Computed values

* MnFe2 (P-3m1), -2% biaxial strain in the (0001) plane: MEAM (force field) energy relative to the unstrained structure 10.05 meV atom⁻¹, half-trace of the in-plane stress tensor (compression negative) -6.949 GPa
* SnSi$_{5}$C$_{6}$ (P3m1, #156), (10$\bar{1}$0) biaxial strain, ε = -1.5%: GFN1-xTB (tight binding) energy relative to the unstrained structure 7.275 meV atom⁻¹, half-trace of the in-plane stress tensor (compression negative) -6.830 GPa